First-principles data

Formula; Symmetry; System; Functional; Remark; Result
monoclinic HfO2; P21/c; Mg–vacancy complex (Mg_{Hf}–v_{O}), charge -1, spin 1/2, on the O site with 3 Hf at a mean 2.08 Å, about C1 symmetry, nucleus: Mg with 6 O at 2.03 to 2.33 Å, part of the defect, 4.15 Å from the atom with the most spin; HSE06; the isotropic part lacks core polarization; "isotropic ²⁵Mg hyperfine coupling a -3.60 MHz; axial ²⁵Mg hyperfine coupling b (A∥ = a + 2b) -0.46 MHz"
WSi2; I4/mmm; free-standing [110] NW (diameter 1.65 nm), W24Si48 per period, 72 atoms in total; PBEsol on rescaled r2SCAN geometries; "functionals differ widely on its moments; its moments gain little, and may vanish with more k-points"; density of states at the Fermi level 0.518 states/(eV atom)
a-TiO2 (4.1 OH/nm²); -; "reaction [C4H9S]* + MoO2Cl2 → Cl* + [C4H9S]MoO2Cl at a full inhibitor layer of butanethiol (bound by BuSH + OH* → C4H9S* + H2O; 2.7 per nm²), cell footprint 1.46 nm², gas pressure set to 10 Pa"; transition-state theory on HSE06-D3(BJ)//r2SCAN+rVV10; "not checked against measurements; in the adsorbed product the ligand only bridges to the surface; one patch of a glass that a learned potential made; with estimated vibrations"; "Arrhenius activation energy of desorption of the gaseous product (400 °C) 1.61 eV; log10 of the rate constant of desorption of the gaseous product in s⁻¹ (400 °C) 7.5"
C vacancy near the interface of SiO2 on 4H-SiC(11-20); -; at a depth of 3.8 Å in the 4H-SiC from interface 2, site bound to 4 Si; r2SCAN; "one site in one model; shallow levels aren't counted; includes a wider rearrangement of the stack; the carrier is trapped on other atoms nearby"; "stable charge with the Fermi level at the VBM of 4H-SiC 2 e; stable charge with the Fermi level at the CBM of 4H-SiC -2 e"
NH2/H-terminated AlN(10-10), with one NH2 per surface Al and one H per surface N; -; reaction N-H* + SiH2Cl2 → N-SiH2Cl* + HCl (first ligand exchange), A = 0.93 nm² per surface cell; HSE06-D3(BJ)//r2SCAN+rVV10; "r2SCAN+rVV10 missed its lab check on barriers; a barrierless path may exist; a higher saddle may lie on the way; the saddle may be that of another motion"; "activation barrier (from the adsorbed state) 1.44 eV; transition-state energy (relative to the separated reactants) 0.15 eV; reverse barrier (from an intermediate) 1.62 eV; overall barrier (largest rise from any state to a later one, desorption included) 1.44 eV"
single manganese atom substituted into the aluminum lattice 2.4 Å beneath the (111) face; -; -; BEEF-vdW on rescaled rev-vdW-DF2 geometries; the same calculation in rev-vdW-DF2 missed its lab check on pure metals; "substitution energy (Mn taken from a free Mn atom, Al returned to solid Al) -3.69 eV; segregation energy (from the like site 4.7 Å deep, negative if this site is favored) 0.15 eV"
reaction CoH(PF3)4(g) + 1/3 Si3H8(g) → CoSi(s) + 4 PF3(g) + 11/6 H2(g); -; -; ωB97M(2) with measured sublimation enthalpies and rev-vdW-DF2's formation energy of the solid; the same calculation in ωB97M-V missed its lab check; reaction enthalpy at 298 K 2.57 eV
defect-free O site near the all-amorphous interface of Al2O3 on In3GaZn2O8; -; 1.4 Å into the amorphous Al2O3 from interface 2, total charge +1, reaction: O-H → H on another O, sought towards the channel's middle; HSE06; "one path at one site in one model; not checked against measurements"; "forward barrier 0.71 eV; reverse barrier 2.02 eV; reaction energy (final less initial state) -1.31 eV"